| Formula | Symmetry | Functional | Remark | Result |
|---|---|---|---|---|
| monoclinic InCr2F6 | C2, No. 5 | r2SCAN+U | - | elastic constant (C11) 63.8 GPa; elastic constant (C12) 36.7 GPa; elastic constant (C13) 22.4 GPa; elastic constant (C22) 66.2 GPa; elastic constant (C23) 21.2 GPa; elastic constant (C33) 32.9 GPa |
| C15H22O2 | C2 | r2SCAN+rVV10 | - | mean Bader basin volume (C) 9.0 Å³; mean Bader basin volume (H) 6.4 Å³; mean Bader basin volume (O) 18.0 Å³ |
| orthorhombic Hf3NbB4 | Amm2, No. 38 | DFT (r2SCAN) | - | resistivity times mean free path along worst axis 19.7 ×10⁻¹⁶ Ω m² |
| trigonal BaCaCdBr6 | P-31c, No. 163 | r2SCAN+rVV10 | - | hole mass (in the ab plane) 12 m_e; hole mass (along c) 4.4 m_e |
| tetragonal ZrTi2Ga2 | P4/mbm, No. 127 | DFT (r2SCAN) | - | electrons per atom (filled shells, Zr 4d) 3.1; band centre from the Fermi level (filled shells, Zr 4d) -1.39 eV; electrons per atom (filled shells, Ti 3d) 2.9; band centre from the Fermi level (filled shells, Ti 3d) -1.25 eV; electrons per atom (filled shells, Ga 4s) 1.1; band centre from the Fermi level (filled shells, Ga 4s) -6.69 eV |
| rhombohedral TlScSeS | R3m, No. 160 | hybrid DFT (HSE06) | - | calculated least direct gap 2.47 eV; calculated band gap with spin-orbit coupling 0.99 eV; calculated least direct gap with spin-orbit coupling 2.43 eV |
| monoclinic PbGaNpO5 | C2/c, No. 15 | DFT (r2SCAN) | - | nearest neighbours (Ga–O) 1.84 Å; nearest neighbours (Np–O) 2.06 Å; nearest neighbours (Pb–O) 2.37 Å |
| rhombohedral Ca3Pt7B2 | R-3m, No. 166 | DFT (r2SCAN) | - | colour CIELAB (L*) 81; colour CIELAB (a*) 1; colour CIELAB (b*) 8; colour CIELAB (C*) 8 |
| rhombohedral V2InC | R-3m, No. 166 | DFT (r2SCAN) | - | resistivity times mean free path along worst axis 17.6 ×10⁻¹⁶ Ω m² |
| monoclinic La3Co2Si4 | C2/m, No. 12 | DFT (r2SCAN) | metallic, and in good metals electrons carry most of the heat | bulk over shear modulus 1.48; longitudinal sound speed 5.16 km/s; transverse sound speed 3.08 km/s; mean sound speed 3.40 km/s; Debye temperature 372 K; minimum lattice thermal conductivity 0.85 W/(m K) |
| cubic Au7Ge | Fm-3m, No. 225 | DFT (r2SCAN) | - | states at the Fermi level per eV per atom of its element (Au 5d) 0.077; states at the Fermi level per eV per atom of its element (Ge 4s) 0.065; states at the Fermi level per eV per atom of its element (Ge 4p) 0.50 |
| monoclinic La2TiN3 | C2/c, No. 15 | DFT (r2SCAN) | - | energy of formation -1.65 eV per atom |
| monoclinic RbHgBeF6 | C2, No. 5 | DFT (r2SCAN) | - | electron mass (along a) 11 m_e; electron mass (normal to the ab plane) 32 m_e |
| orthorhombic La2FeIrSi4 | Amm2, No. 38 | DFT (r2SCAN) | - | electrons per atom (filled shells, La 5d) 2.3; band centre from the Fermi level (filled shells, La 5d) -2.79 eV; electrons per atom (filled shells, La 4f) 0.2; band centre from the Fermi level (filled shells, La 4f) -2.08 eV; electrons per atom (filled shells, Fe 3d) 6.9; band centre from the Fermi level (filled shells, Fe 3d) -1.96 eV |
| Ba2PdAu4Ga3 | P-4m2 | DFT (r2SCAN) | - | mean Bader basin volume (Ba) 25.3 Å³; mean Bader basin volume (Pd) 21.1 Å³; mean Bader basin volume (Au) 26.2 Å³; mean Bader basin volume (Ga) 17.1 Å³ |
| monoclinic Cs2Dy2HfS6 | C2/m, No. 12 | r2SCAN+rVV10 | - | energy of formation -2.10 eV per atom |
| orthorhombic Ca2ScO3 | Immm, No. 71 | DFT (r2SCAN) | - | states at the Fermi level per eV per atom of its element (Ca 3d) 0.27; states at the Fermi level per eV per atom of its element (Sc 3d) 0.98; states at the Fermi level per eV per atom of its element (O 2p) 0.038 |
| Ni5ZnGa2 | Cmmm | DFT (r2SCAN) | - | reflectance (450 nm) 49 %; reflectance (550 nm) 61 %; reflectance (633 nm) 66 %; reflectance (650 nm) 67 % |
| tetragonal CrMn2FeN | P4/mmm, No. 123 | DFT (r2SCAN) | - | quadrupole coupling size (Mn) 45.3 MHz; highest NQR line (Mn) 13.5 MHz; field gradient Vzz (Fe) -7.70 ×10²¹ V/m²; field gradient's asymmetry (Fe) 0.00; field gradient Vzz (N) -2.01 ×10²¹ V/m²; field gradient's asymmetry (N) 0.00 |
| hexagonal CaPt2Zn3 | P6/mmm, No. 191 | DFT (r2SCAN) | - | reflectance (450 nm) 51 %; reflectance (550 nm) 66 %; reflectance (633 nm) 73 %; reflectance (650 nm) 73 % |
| CoNi9Al2 | P-1 | DFT (r2SCAN) | - | site moments (Co) 1.77 μB; site moments (Al) -0.03 μB |
| LiAg3Mn2O6 | C2/m | hybrid DFT (HSE06) | - | calculated band gap 2.03 eV |
| tetragonal Rh4Ir5 | I4/mmm, No. 139 | DFT (r2SCAN) | - | energy of formation -0.03 eV per atom |
| monoclinic Co2RuIr2 | C2/m, No. 12 | DFT (r2SCAN) | - | largest spin moment within a sphere 1.80 μB |